Simulation summary

ordered Hf0.5Zr0.5O2 (P-1), lithium on the zirconium site (Li_Zr), alloy with ordered site occupancies, growth conditions best suited to forming the defect, μ_Li − μ_Li(elemental) = -2.77 eV, μ_Zr − μ_Zr(elemental) = -9.04 eV; r2SCAN with HSE06 band edges + a polaron self-interaction correction (remark: not checked against measurements); formation energy (charge -2, Fermi level at VBM) 7.55 eV